Calculated properties

compound & symmetry & system & method & remark & result \\
\hline
LaInSe$_2$ & R$\bar{3}$m, rhombohedral & - & r2SCAN & - & cell volume per atom 31.9 A^3/atom \\
TaMoRu4Pt2 & I4/mmm & - & r2SCAN & - & minimum optical phonon frequency ω$_{min}$ at the Γ point (imaginary modes negative) -60.22 1/cm \\
CaVSb$_2$ & R3m, rhombohedral & - & r2SCAN & - & minimum optical phonon frequency ω$_{min}$ at the Γ point (imaginary modes negative) 104.5 1/cm \\
RbYSTe & R3m & - & PET-MAD-S 1.6 (machine-learned potential) & - & minimum optical phonon frequency ω$_{min}$ at the Γ point (imaginary modes negative) 72.79 1/cm \\
Al$_3$GaSb$_2$Bi$_2$ & Fmm2, orthorhombic & -1% [010] uniaxial strain & PET-OMat-S (machine-learned potential) & without LO-TO splitting & top zone-centre optical mode 306 1/cm \\
Sn3SeTe2 & P3m1 & - & PBEsol & - & minimum optical phonon frequency ω$_{min}$ at the Γ point (imaginary modes negative) 29.01 1/cm \\
SrLaAuS$_3$ & Cmcm, orthorhombic & - & PBEsol & - & ε$_s$ 17.5 \\
Ag$_2$HgSiSTe$_3$ & Cm, monoclinic & - & rev-vdW-DF2 & doubtful & harmonic mean of the directional hole effective masses 0.190 mₑ \\